Simulation summary

Tm2Au2In (space group No. 127) was studied in r²SCAN, where its plasma energy ħω_p equals 4.20 eV, its Fermi velocity vF (rms) equals 5.43 ×10⁵ m/s, its product of resistivity and mean free path equals 16.6 ×10⁻¹⁶ Ω m², its lowest Drude plasma frequency equals 3.12 eV, its Drude plasma energy (maximum over directions) equals 5.78 eV and its electrical resistivity times electron mean free path (ρ·λ) for transport along the best axis equals 9.00 ×10⁻¹⁶ Ω m².
Within r²SCAN, Li3Zn2Sn4 (space group No. 194) is found to have a plasma energy ħω_p of 3.26 eV, a Fermi velocity vF (rms) of 6.65 ×10⁵ m/s, a product of resistivity and mean free path of 32.0 ×10⁻¹⁶ Ω m², a lowest Drude plasma frequency of 2.69 eV, a Drude plasma energy (maximum over directions) of 3.51 eV and an electrical resistivity times electron mean free path (ρ·λ) for transport along the best axis of 27.2 ×10⁻¹⁶ Ω m².
Within r²SCAN, MnPdAuZn (space group No. 119) is found to have a plasma energy ħω_p of 6.13 eV, a Fermi velocity vF (rms) of 7.10 ×10⁵ m/s, a product of resistivity and mean free path of 11.7 ×10⁻¹⁶ Ω m², a lowest Drude plasma frequency of 5.61 eV, a Drude plasma energy (maximum over directions) of 7.04 eV and an electrical resistivity times electron mean free path (ρ·λ) for transport along the best axis of 8.69 ×10⁻¹⁶ Ω m².
Within r²SCAN, CaZrZn2 (space group P4/mmm) is found to have a plasma energy ħω_p of 3.76 eV, a Fermi velocity vF (rms) of 5.33 ×10⁵ m/s, a product of resistivity and mean free path of 18.8 ×10⁻¹⁶ Ω m², a lowest Drude plasma frequency of 2.35 eV, a Drude plasma energy (maximum over directions) of 4.30 eV and an electrical resistivity times electron mean free path (ρ·λ) for transport along the best axis of 14.7 ×10⁻¹⁶ Ω m².
Within r²SCAN, PtAu (space group No. 166) is found to have a plasma energy ħω_p of 6.31 eV, a Fermi velocity vF (rms) of 5.53 ×10⁵ m/s, a product of resistivity and mean free path of 7.81 ×10⁻¹⁶ Ω m², a lowest Drude plasma frequency of 5.38 eV, a Drude plasma energy (maximum over directions) of 6.72 eV and an electrical resistivity times electron mean free path (ρ·λ) for transport along the best axis of 6.64 ×10⁻¹⁶ Ω m².
Cu3PO4 (space group No. 215) was studied in r²SCAN, where its plasma energy ħω_p equals 1.04 eV, its Fermi velocity vF (rms) equals 1.96 ×10⁵ m/s and its product of resistivity and mean free path equals 124 ×10⁻¹⁶ Ω m².
Sc2MgS (space group No. 166) was studied in r²SCAN, where its plasma energy ħω_p equals 3.17 eV, its Fermi velocity vF (rms) equals 3.48 ×10⁵ m/s, its product of resistivity and mean free path equals 18.4 ×10⁻¹⁶ Ω m², its lowest Drude plasma frequency equals 3.15 eV, its Drude plasma energy (maximum over directions) equals 3.21 eV and its electrical resistivity times electron mean free path (ρ·λ) for transport along the best axis equals 18.2 ×10⁻¹⁶ Ω m².
PdPt6Sb2 (space group No. 71) was studied in r²SCAN, where its plasma energy ħω_p equals 4.46 eV, its Fermi velocity vF (rms) equals 4.96 ×10⁵ m/s, its product of resistivity and mean free path equals 13.5 ×10⁻¹⁶ Ω m², its lowest Drude plasma frequency equals 2.94 eV, its Drude plasma energy (maximum over directions) equals 5.55 eV and its electrical resistivity times electron mean free path (ρ·λ) for transport along the best axis equals 9.73 ×10⁻¹⁶ Ω m².
Within r²SCAN, Sc6CrBi2 (space group No. 189) is found to have a plasma energy ħω_p of 1.44 eV, a Fermi velocity vF (rms) of 3.06 ×10⁵ m/s, a product of resistivity and mean free path of 74.8 ×10⁻¹⁶ Ω m², a lowest Drude plasma frequency of 1.06 eV, a Drude plasma energy (maximum over directions) of 2.00 eV and an electrical resistivity times electron mean free path (ρ·λ) for transport along the best axis of 39.6 ×10⁻¹⁶ Ω m².
Within r²SCAN, Sc6Cu5Ga (space group Cmmm) is found to have a plasma energy ħω_p of 3.88 eV, a Fermi velocity vF (rms) of 4.04 ×10⁵ m/s, a product of resistivity and mean free path of 14.0 ×10⁻¹⁶ Ω m², a lowest Drude plasma frequency of 3.79 eV, a Drude plasma energy (maximum over directions) of 3.97 eV and an electrical resistivity times electron mean free path (ρ·λ) for transport along the best axis of 13.2 ×10⁻¹⁶ Ω m².
Within r²SCAN, ScTiPd4Al2 (space group No. 123) is found to have a plasma energy ħω_p of 4.29 eV, a Fermi velocity vF (rms) of 4.53 ×10⁵ m/s, a product of resistivity and mean free path of 13.1 ×10⁻¹⁶ Ω m², a lowest Drude plasma frequency of 4.19 eV, a Drude plasma energy (maximum over directions) of 4.34 eV and an electrical resistivity times electron mean free path (ρ·λ) for transport along the best axis of 12.7 ×10⁻¹⁶ Ω m².
Within r²SCAN, LaCu2Sn2 (space group P21/m) is found to have a plasma energy ħω_p of 4.36 eV, a Fermi velocity vF (rms) of 6.52 ×10⁵ m/s, a product of resistivity and mean free path of 17.8 ×10⁻¹⁶ Ω m², a lowest Drude plasma frequency of 3.57 eV, a Drude plasma energy (maximum over directions) of 4.76 eV and an electrical resistivity times electron mean free path (ρ·λ) for transport along the best axis of 15.0 ×10⁻¹⁶ Ω m².